Calculated properties

Calculations on a platinum-on-aluminum substitution in wurtzite aluminum nitride (q = +1, S = 2/2, without phonon–carrier scattering, orientational average) with PBEsol (partly with r2SCAN force constants) + T-matrix and Boltzmann transport (remark: the same calculation in r2SCAN missed its lab check on dopants that give free carriers; the defect's scattering is probably a little low; leaves out scattering by the defect's spin or reorientation) yield a threshold defect concentration (lowering the lattice thermal conductivity at 300 K by 10%) of 1.7e+18 cm⁻³ and a threshold defect concentration (lowering the lattice thermal conductivity at 300 K by 50%) of 3.6e+19 cm⁻³.